| Crystal | Symmetry | Method | Calculated widest gap near the Fermi level [eV] | Calculated gap between filled and empty levels [eV] |
|---|---|---|---|---|
| Cd4SeTe3 | R3m | DFT-PBE | 0.389 | 0.389 |